Indium incorporated on the silicon sublattice in ordered Sn0.25Si0.25Ge0.5 [R3m] (1 of 7 replaced) was studied in LAK (remark: doubtful), where its near-Fermi-level density of states (DOS, window half-width ≈ 0.4 eV) equals 0.130 states/eV per atom.